Computed values

MACE-MPA-0 (machine-learned potential) run on ScAuIn5 (space group P4/mmm, no. 123), neutral antisite scandium on the indium sublattice (12-fold site), 28-site supercell, all Δμ = 0 relative to the elemental phases (remark: doubtful: it relaxed to a cell whose proportions differ from the given one's by over 8%) finished: formation energy = -0.82 eV
DFT-HSE06 run on Pd12In3Sb (space group P4/mmm), neutral Sb-on-In antisite (site 1 of 2), 32-atom cell finished: density of states within about 0.4 eV of the Fermi level = 0.329 states/eV per atom
DFT-HSE06 run on ordered MgSnP1.5As0.5 (space group C2, no. 5), substitutional silver on the magnesium site, 1 of 12 replaced finished: calculated widest gap near the Fermi level = 1.583 eV, calculated gap between filled and empty levels = 0.000 eV
DFT-r2SCAN run on Na2ZnSiSe4 (space group I-4, no. 82) finished: mean electron effective mass = 0.24 electron masses
PET-OMat-S (machine-learned potential) run on Ni8Cu2Au (space group C2/m, no. 12) finished: shear modulus (Hill average) = 68.26 GPa, Young's modulus (Hill average) = 182.2 GPa, highest zone-centre vibration of the computed cell = 264.9 cm⁻¹, energy of mixing from Ni8Cu3 and Ni8Au3 in the C2/m structure = -0.294 meV/atom, Poisson's ratio (Hill average) = 0.335, longitudinal speed of sound in a polycrystal = 5.159 km/s
SevenNet-l3i5 (machine-learned potential) run on LiSbO2 (space group P21/m) finished: formation energy = -1.60 eV per atom
DFT-HSE06 run on Ag6SnSb (space group P4/mmm, no. 123), neutral antimony vacancy defect, 32-site supercell, all Δμ = 0 relative to the elemental phases (remark: doubtful: it includes the strain energy of another functional's geometry) finished: formation energy = 0.95 eV
rSCAN run on PdTl2Cl6 (space group Fm-3m, no. 225) finished: mean electron effective mass = 0.74 electron masses